Computed values

formula	symmetry	case	functional	net spin moment [μB per atom]
Pt2Co3Cu3	No. 166	2/2 SL	r2SCAN meta-GGA	0.8